First-principles data

Formula	Case	Theory	Remark	Result
W solute at the Σ5(310)[001] STGB in fcc Cu	one solute atom per 0.81 nm²	DFT-r2SCAN	not checked against measurements	free-surface segregation energy from a substitutional site in bulk Cu (negative if bound) (solute left where the cleavage finds it) 0.91 eV
Al at the Cu(111)/TiN(111) coincidence interface with Ti-terminated TiN	one solute atom per 0.66 nm², matched at 4:3 surface cells, rotated by 30°, TiN strained by -2.4% and -2.4%	DFT-r2SCAN	not checked against measurements; an idealized interface, with no sites tried inside the TiN; the conductor would break within itself first	free-surface segregation energy from a substitutional site in bulk Cu (negative if bound) (solute on the Cu fracture surface) -0.17 eV
Sn at the coincidence interface of Cu(111) with bcc Ta(110)	one solute atom per 0.78 nm², matched at 14:10 surface cells, rotated by 10.2°, Ta strained by 3.1% and -2.7%	DFT-r2SCAN	not checked against measurements; an idealized interface, with no sites tried inside the Ta; the conductor would break within itself first	free-surface segregation energy from a substitutional site in bulk Cu (negative if bound) (solute on the Ta fracture surface) -1.27 eV
interfacial Ru in the Cu(111)/Ta-TaN(0001) coincidence interface (Ta-terminated TaN, WC structure type)	one solute atom per 0.66 nm², matched at 4:3 surface cells, rotated by 30°, TaN strained by -0.6% and -0.6%	DFT-r2SCAN	not checked against measurements; an idealized interface, with no sites tried inside the TaN; the host has moments that may be an artifact; the conductor would break within itself first	free-surface segregation energy from a substitutional site in bulk Cu (negative if bound) (solute on the Cu fracture surface) 0.15 eV
Mg at the Cu(111)/bilayer graphene coincidence interface	one solute atom per 0.66 nm², matched at 12:13 surface cells, rotated by 16.1°, graphene strained by -1.5% and -1.5%	r²SCAN+rVV10	not checked against measurements; an idealized interface, with no sites tried inside the graphene	free-surface segregation energy from a substitutional site in bulk Cu (negative if bound) (solute on the graphene fracture surface) 1.57 eV
Ni segregant at the coincidence interface between Cu(111) and β-Si3N4(0001)	one solute atom per 0.50 nm², matched at 9:1 surface cells, rotated by 0°, Si3N4 strained by -0.3% and -0.3%	DFT-r2SCAN	not checked against measurements; an idealized interface, with no sites tried inside the Si3N4; the conductor would break within itself first; the fracture surfaces are metastable; includes a transfer of charge that parted faces wouldn't have	free-surface segregation energy from a substitutional site in bulk Cu (negative if bound) (solute on the Si3N4 fracture surface) 0.22 eV
In at the coincidence interface of Cu(111) with Ru(0001)	one solute atom per 0.72 nm², matched at 13:12 surface cells, rotated by 16.1°, Ru strained by -2.7% and -2.7%	DFT-r2SCAN	not checked against measurements; an idealized interface, with no sites tried inside the Ru; the conductor would break within itself first	free-surface segregation energy from a substitutional site in bulk Cu (negative if bound) (solute on the Ru fracture surface) -1.06 eV
Ta at the coincidence-lattice interface between Cu(111) and Si-terminated 3C-SiC(111)	one solute atom per 0.72 nm², matched at 13:9 surface cells, rotated by 13.9°, SiC strained by -1.4% and -1.4%	DFT-r2SCAN	not checked against measurements; an idealized interface, with no sites tried inside the SiC; the conductor would break within itself first	free-surface segregation energy from a substitutional site in bulk Cu (negative if bound) (solute on the Cu fracture surface) -0.27 eV